Computed values

| compound | symmetry | method | result | lab value |
|---|---|---|---|---|
| orthorhombic potassium fluoride (KF) | Cmcm | r2SCAN | theoretical minimum direct band gap 7.18 eV | KF (Fm-3m): band gap = 10.9 eV |
| monoclinic K3 O7 P1 W1 | C2/m | HSE06 | theoretical minimum direct band gap 5.85 eV | - |
| Zn2(TeO3)Cl2 | P21/m | HSE06 | theoretical minimum direct band gap 4.14 eV; theoretical energy gap including spin-orbit interaction 4.11 eV | - |
| monoclinic vanadium dioxide fluoride (VO$_2$F) | Cc | HSE06 | theoretical minimum direct band gap 2.98 eV | - |